| Formula | Symmetry | Case | Method | Remark | Result | experimental value |
|---|---|---|---|---|---|---|
| AgIn | P4/mmm | relaxed from Cmmm | PET-OMat-S (machine-learned potential) | - | total energy with respect to the P4/mmm structure 0.00 meV/atom | - |
| cubic HfO2 | Fm-3m | - | SCAN | doubtful: it includes the strain energy of another functional's geometry | ΔH_f -3.84 eV atom⁻¹ | HfO2 (monoclinic, P21/c): formation enthalpy = -1144.7 kJ/mol, or -3.9547 eV/atom (298 K) |
| HfSi5N8 | R-3m | in the GeSi5N8 lattice | PBEsol | - | total (electronic + ionic) dielectric constant 19.1 | - |
| Mg2ZnO3 | P-3m1 | +1.2% isotropic strain within the (0001) plane | rigid-ion Morse (force field) | - | E_strain 2.944 meV/atom; average in-plane normal stress (+ tensile, − compressive) 4.112 GPa | - |